Computed values

Task: estimate the HSE06 + spin-orbit coupling result for a Mg0.1875Cd0.125Zn0.6875O/ZnO heterostructure, (10−10) orientation, at the in-plane lattice constant of ZnO.
Answer: electron barrier from the first layer into the second 0.079 eV, computed first layer's gap 2.528 eV and computed second layer's gap 2.471 eV

Task: estimate the HSE06 + spin-orbit coupling result for a Si0.90625Sn0.09375/Si0.5625Ge0.4375 heterostructure, (001) orientation, at the in-plane lattice constant of Si0.40625Ge0.59375.
Answer: electron barrier from the first layer into the second 0.187 eV, hole barrier from the first layer into the second -0.084 eV, computed first layer's gap 0.793 eV and computed second layer's gap 0.896 eV

Task: estimate the HSE06 + spin-orbit coupling result for an AlAs0.5625P0.4375/In0.4375Ga0.5625P heterostructure, (001) orientation, at the in-plane lattice constant of GaAs.
Answer: electron barrier from the first layer into the second 0.279 eV, hole barrier from the first layer into the second -0.238 eV, computed first layer's gap 1.914 eV and computed second layer's gap 1.955 eV

Q: What does a dielectric-dependent hybrid + spin-orbit coupling give for a Ba0.5Sr0.5Hf0.25Ti0.75O3/LaSc0.25In0.75O3 heterostructure, (001) orientation, at the in-plane lattice constant of NdScO3 (remark: this method failed a lab check: barrier for electrons)?
A: The electron barrier from the first layer into the second is 2.057 eV.

Q: What does a dielectric-dependent hybrid + spin-orbit coupling give for β-Al0.75Ga1.25O3/β-In0.25Ga1.75O3 on β-Ga2O3(001)?
A: The electron barrier from the first layer into the second is -0.815 eV, the computed first layer's gap is 5.714 eV and the computed second layer's gap is 4.863 eV.

Task: estimate the HSE06 + spin-orbit coupling result for In0.125Ga0.875As0.1875P0.8125/Al0.8125Ga0.1875P on Al0.8125Ga0.1875P(001).
Answer: electron barrier from the first layer into the second -0.437 eV, hole barrier from the first layer into the second 0.710 eV, computed first layer's gap 1.972 eV and computed second layer's gap 2.245 eV

Task: estimate the a dielectric-dependent hybrid + spin-orbit coupling result for a Na0.5Ag0.5NbO3/KTa0.75Nb0.25O3 heterostructure, (001) orientation, at the in-plane lattice constant of Na0.5Ag0.5NbO3 (remark: this method failed a lab check: barrier for electrons).
Answer: electron barrier from the first layer into the second 0.189 eV

Q: What does HSE06 + spin-orbit coupling give for a Si0.96875Sn0.03125/Si0.5Ge0.5 heterostructure, (001) orientation, at the in-plane lattice constant of Si?
A: The electron barrier from the first layer into the second is 0.192 eV, the hole barrier from the first layer into the second is -0.382 eV, the computed first layer's gap is 0.971 eV and the computed second layer's gap is 0.781 eV.

Q: What does HSE06 + spin-orbit coupling give for In0.5Al0.5P/GaAs0.9375P0.0625 on AlAs0.75P0.25(001)?
A: The electron barrier from the first layer into the second is -0.070 eV, the hole barrier from the first layer into the second is -0.736 eV, the computed first layer's gap is 2.213 eV and the computed second layer's gap is 1.406 eV.

Q: What does HSE06 + spin-orbit coupling give for In0.625Al0.25Ga0.125P/AlAs on GaAs(001)?
A: The electron barrier from the first layer into the second is -0.127 eV, the hole barrier from the first layer into the second is -0.005 eV, the computed first layer's gap is 2.103 eV and the computed second layer's gap is 1.971 eV.

Task: estimate the a dielectric-dependent hybrid + spin-orbit coupling result for a β-Al0.75Ga1.25O3/β-AlGaO3 heterostructure, (010) orientation, at the in-plane lattice constant of β-Al0.75Ga1.25O3.
Answer: electron barrier from the first layer into the second 0.334 eV, computed first layer's gap 5.973 eV and computed second layer's gap 6.336 eV

Task: estimate the a dielectric-dependent hybrid + spin-orbit coupling result for β-AlIn0.25Ga0.75O3/β-AlIn0.5Ga0.5O3 on β-AlIn0.25Ga0.75O3(001).
Answer: electron barrier from the first layer into the second -0.381 eV, computed first layer's gap 5.753 eV and computed second layer's gap 5.145 eV

Q: What does HSE06 + spin-orbit coupling give for a CdS/Hg0.25Mg0.75S heterostructure, (001) orientation, at the in-plane lattice constant of InP?
A: The electron barrier from the first layer into the second is 0.462 eV, the hole barrier from the first layer into the second is 0.201 eV, the computed first layer's gap is 2.092 eV and the computed second layer's gap is 2.755 eV.

Q: What does HSE06 + spin-orbit coupling give for a Cd0.625Mg0.375Se/ZnTe heterostructure, (001) orientation, at the in-plane lattice constant of CdS0.6875Te0.3125?
A: The electron barrier from the first layer into the second is 1.004 eV, the hole barrier from the first layer into the second is -1.079 eV, the computed first layer's gap is 2.071 eV and the computed second layer's gap is 1.996 eV.

Q: What does a dielectric-dependent hybrid + spin-orbit coupling give for a β-Al1.5In0.25Ga0.25O3/β-Al1.5In0.5O3 heterostructure, (001) orientation, at the in-plane lattice constant of β-Ga2O3?
A: The electron barrier from the first layer into the second is -0.046 eV, the computed first layer's gap is 6.210 eV and the computed second layer's gap is 6.107 eV.

Q: What does a dielectric-dependent hybrid + spin-orbit coupling give for a KTaO3/Ba0.5Sr0.5Zr0.5Sn0.5O3 heterostructure, (001) orientation, at the in-plane lattice constant of PrScO3 (remark: this method failed a lab check: barrier for electrons)?
A: The electron barrier from the first layer into the second is 2.587 eV.